Computed values

Q: What does r2SCAN meta-GGA give for Y₂SrO₄ (P6̄, #174)?
A: The formation energy is -3.58 eV per atom.

Q: What does r²SCAN+rVV10 give for Ru₂ZrO₇ (P2₁/c, #14)?
A: The formation energy is -1.81 eV per atom.

Q: What does r2SCAN meta-GGA give for CuLi₂As (F4̄3m, #216)?
A: The formation energy is -0.55 eV per atom.

Q: What does r²SCAN+rVV10 give for SiB2CS2 (R-3m)?
A: The formation energy is -0.40 eV per atom.

Task: estimate the r2SCAN meta-GGA result for Cu2ScAlO4 (C2/m).
Answer: formation energy -2.40 eV per atom

Q: What does r²SCAN+rVV10 give for HgMgSe₂ (I4̄2d, #122)?
A: The formation energy is -0.83 eV per atom.

Q: What does r²SCAN+rVV10 give for Zn2AuSbO6 (P-1)?
A: The formation energy is -1.23 eV per atom.

Task: estimate the r2SCAN meta-GGA result for Co₃ScBa (C2/m, #12).
Answer: formation energy -0.11 eV per atom

Task: estimate the r2SCAN meta-GGA result for ZrGe2N4 (R-3).
Answer: formation energy -0.62 eV per atom

Task: estimate the r²SCAN+rVV10 result for WMnSiS₆ (P1, #1).
Answer: formation energy -0.67 eV per atom

Q: What does r2SCAN meta-GGA give for SbO(AsO4) (C2/c)?
A: The formation energy is -1.38 eV per atom.

Q: What does r2SCAN meta-GGA give for PbMgNa₂ (Cmcm, #63)?
A: The formation energy is -0.18 eV per atom.

Q: What does r²SCAN+rVV10 give for MoTaHfSe₆ (P1̄, #2)?
A: The formation energy is -1.01 eV per atom.

Q: What does r2SCAN meta-GGA give for Mg₂Y₂BaC₃ (P4mm, #99)?
A: The formation energy is -0.17 eV per atom.

Q: What does r2SCAN meta-GGA give for Ru₄TiCr₂MgBa₈O₂₄ (P4/mmm, #123)?
A: The formation energy is -2.48 eV per atom.

Q: What does r2SCAN meta-GGA give for Re4MnSi2 (C2/c) (no spin)?
A: The formation energy is -0.06 eV per atom.

Q: What does r2SCAN meta-GGA give for Be₁₂Nb (Fm3̄c, #226)?
A: The formation energy is -0.06 eV per atom.
Experimentally, Be12Nb (I4/mmm) has a formation enthalpy of -29.8 kcal/mol, or -0.0994 eV/atom (298 K).

Task: estimate the r²SCAN+rVV10 result for Co2RhSb3 (Pmn21).
Answer: formation energy -0.19 eV per atom

Q: What does r²SCAN+rVV10 give for CrGa₂ScSe₆ (Cm, #8)?
A: The formation energy is -0.98 eV per atom.

Task: estimate the r2SCAN meta-GGA result for Zr₂SrN₂S₂ (Immm, #71).
Answer: formation energy -2.04 eV per atom

Task: estimate the r2SCAN meta-GGA result for VWCr2 (Cmme).
Answer: formation energy -0.01 eV per atom

Q: What does r²SCAN+rVV10 give for Mo₂Au₂CoTe₅ (P2₁/m, #11)?
A: The formation energy is -0.16 eV per atom.

Task: estimate the r2SCAN meta-GGA result for Sc₂Si (I4/mmm, #139).
Answer: formation energy -0.65 eV per atom

Task: estimate the r2SCAN meta-GGA result for TaIr (P4/mmm).
Answer: formation energy -0.65 eV per atom